Computed values

Task: estimate the HSE06 on r2SCAN geometries result for an O atom (bonded to 2 In and 1 Ga; 2.74 Å from the defect) at an O vacancy holding one H (charge +1; as H on metal; the missing O was bonded to 2 In and 1 Ga; nearest metals Ga at 1.7 Å, In at 2.0 Å, In at 2.4 Å, Ga at 3.3 Å and Zn at 3.8 Å) in a-InGaZnO4 at a low density of 4.75 g/cm³ (remark: such values missed their lab check; a learned potential made the glass).
Answer: quadrupole coupling C_Q of ¹⁷O 5.84 MHz